amorphous indium zinc oxide with an atomic In:Zn ratio of 2:1, In atom (bonded to 5 O; 2.58 Å from the defect) at two interstitial H from a split H2 (charge 0; as one H on metal and a hydroxyl; the metals nearest to either H are Zn at 1.6 Å, Zn at 1.7 Å, In at 2.6 Å, Zn at 2.6 Å and In at 2.6 Å)
functional: r²SCAN
remark: not checked against measurements; a learned potential made the glass; with the core hole its sign may differ
In 1s BE shift (initial state only) vs. mean In BE of the defect-free film: -0.18 eV
initial-state chemical shift of the In 1s XPS binding energy from the same atom's defect-free value: 0.23 eV

abstraction reaction O + Sb(N(CH$_{3}$)$_{2}$)3 → Sb(CH$_{3}$NCH$_{2}$)(N(CH$_{3}$)$_{2}$)2 + OH (gas phase)
functional: transition-state theory with Eckart tunneling on PW6B95-D3(BJ)//ωB97X-D3(BJ)
remark: in ωB97M-V at 300 °C it's limited by collisions, so only an upper bound; overstated, as the saddle lies below the reactants; the pair may be trapped as a complex
log₁₀ of the rate coefficient in cm³ molecule⁻¹ s⁻¹ at 100 °C in the high-pressure limit: -9.2
log₁₀ of the rate coefficient in cm³ molecule⁻¹ s⁻¹ at 200 °C in the high-pressure limit: -9.2
log₁₀ of the rate coefficient in cm³ molecule⁻¹ s⁻¹ at 300 °C in the high-pressure limit: -9.2
log₁₀ of the rate coefficient in cm³ molecule⁻¹ s⁻¹ at 400 °C in the high-pressure limit: -9.1

a free-standing (101) film of 6 cation layers cut from tetragonal (P42/nmc) ZrO2, indexed on a 3.6 × 3.6 × 5.2 Å cell, bare, doped with 1 Ba for Zr and 1 O vacancy per 45 Å² cell, dopants in the second cation layer
functional: r2SCAN+rVV10
remark: not checked against measurements
mean change on doping in the bond vectors of cation layer 1, counted from the face near the dopants: 0.62 Å
mean change on doping in the bond vectors of cation layer 2, counted from the face near the dopants: 0.64 Å
mean change on doping in the bond vectors of cation layer 3, counted from the face near the dopants: 0.32 Å
mean change on doping in the bond vectors of cation layer 4, counted from the face near the dopants: 0.09 Å
mean change on doping in the bond vectors of cation layer 5, counted from the face near the dopants: 0.04 Å
mean change on doping in the bond vectors of cation layer 6, counted from the face near the dopants: 0.07 Å

interstitial N$_{2}$ molecule in a-GaZnO with Ga:Zn = 1:1
functional: HSE06 (relaxed in HSE06)
remark: a learned potential made the glass; not checked against measurements; a lower hop is often missed; one hop doesn't show how mobile it is
standard deviation σ over sites neighbouring voids of the smallest energy barrier for N$_{2}$ to reach another site in one jump in the 0 charge state: 0.40 eV